DFT results

## MFM capacitor at V = 0 (film: Pca21 ZrO<sub>2</sub> (111), both electrodes: WN (0001) with N termination), 6 cation monolayers, single-domain state, abrupt contacts to NiAs-type WN strained onto the film, P defined relative to centrosymmetric cubic fluorite
TASK on r2SCAN+rVV10 geometries results
remark: the same calculation in r2SCAN+rVV10 missed its lab check; an electrode reconstructed; includes any change in the interface's bonding
switching-induced shift of the electron injection barrier (P away from minus toward the electrode): 1.05 eV